Calculated properties

r2SCAN, for its lowest face gives Fe5Sn (P-3m1, No. 164) a surface formation energy per unit area of 1.62 J m⁻² and a workfunction ϕ of 4.57 eV.